crystal, space group, system, method, result
LaMn2Si2, I4/mmm, "(101) surface, 11.3 Å film", PBE, density of states within about 0.2 eV of the Fermi level 0.772 states/eV per atom; spin polarisation near the Fermi level -14.40 %; largest spin moment on one atom 2.692 μB
SnSi2, C2/m, "(100) surface, 18.5 Å film, hydrogen-capped", PBE, distance between the film's outermost nuclei other than H 16.29 Å; shortest distance between two atoms other than H 2.353 Å